Calculated properties

* wurtzite-structure ZnO with 8.33% of its cation sites occupied by Be, (0001) film at +3% biaxial strain, one quasi-random Zn44Be4O48 cell, single domain: r2SCAN+rVV10 (remark: this method missed its lab check) piezoelectric constant d33,f of a clamped film (along its normal) 10.40 pm/V